Simulation summary

Within PBE0-D3(BJ)//ωB97X-D3(BJ), the gas-phase formation of SiH₂Cl₂ and SiCl(CH₃)₃ from SiHCl₃ and SiH(CH₃)₃ via ligand exchange (remark: not checked against measurements) is found to have an enthalpy barrier at 298 K with respect to the free reactants on the singlet potential energy surface of 141.9 kJ/mol. Within PW6B95-D3(BJ)//ωB97X-D3(BJ), the gas-phase abstraction Ir(EtCp)(chd) + CH3 → Ir(cyclo[CH2CHCHCHCHCH])(EtCp) + CH4 (chd: 1,3-cyclohexadiene) (remark: the same calculation in ωB97M-V missed its lab check on activation energies) is found to have an enthalpy of the doublet transition state relative to the separated reactants at 298 K of 22.2 kJ/mol. the gas-phase reaction TaF4(NiPr2) → TaHF4 + iPrN=CMe2 was studied in CCSD(T)//PBE0-D3(BJ) (remark: not checked against measurements; the saddle lies below the separated products), where its one-step enthalpy of the transition state relative to the reactants at 298 K equals 171.7 kJ/mol. Within PBE0-D3(BJ)//ωB97X-D3(BJ), the gas-phase ligand exchange TiBr4 + SiCl4 → TiBr3Cl + SiBrCl3 (remark: not checked against measurements) is found to have an enthalpy barrier at 298 K with respect to the free reactants on the singlet potential energy surface of 113.6 kJ/mol. the abstraction reaction TiCl₄ + CH₃ → TiCl₃ + CH₃Cl in the gas phase was studied in PW6B95-D3(BJ)//ωB97X-D3(BJ) (remark: the same calculation in ωB97M-V missed its lab check on activation energies), where its enthalpy of the doublet transition state relative to the separated reactants at 298 K equals 28.2 kJ/mol. the gas-phase reaction ZrCp2Me2 + HF → ZrCp2MeF + CH4 was studied in ωB97M(2)//PBE0-D3(BJ) (remark: not checked against measurements; the reactants first form a complex; the barrier from the reactants' complex may be much higher), where its one-step activation enthalpy at 298 K relative to the separated reactants equals -5.5 kJ/mol. Within ωB97M(2)//PBE0-D3(BJ), the gas-phase reaction Bi(OiPr)3 → Bi(OH)(OiPr)2 + propene (remark: not checked against measurements) is found to have a one-step enthalpy of the transition state relative to the reactants at 298 K of 244.5 kJ/mol. Within ωB97M-V//ωB97X-D3(BJ), the gas-phase ligand exchange WH2Cp2 + AlCl3 → WHCp2Cl + AlHCl2 (remark: not checked against measurements; the saddle lies below the separated products) is found to have an enthalpy barrier at 298 K with respect to the free reactants on the singlet potential energy surface of 35.0 kJ/mol.